## KNaHg$_2$Br$_6$ (R$\bar{3}$), neutral Hg vacancy (V$_{Hg}$), cell size N$_{atoms}$ = 40
DFT-r2SCAN results
net spin moment of the cell: 2 μB
largest spin moment on one atom: 0.139 μB

## K$_2$TiSnO$_6$ (P4mm), In-for-Sn substitution (In$_{Sn}$), substituted fraction x = 1/4
HISS results
net spin moment of the cell: 9 μB
largest spin moment on one atom: 0.717 μB

## CuC$_2$N$_3$ (Cmcm), Co-for-Cu substitution (Co$_{Cu}$), substituted fraction x = 1/8
r2SCAN+D3(BJ) results
net spin moment of the cell: 2 μB
largest spin moment on one atom: 1.688 μB

## H2MnPCO6 (C2/m), Si substituting for P, 1 in 4
DFT-r2SCAN results
net spin moment of the cell: 19 μB
largest spin moment on one atom: 4.303 μB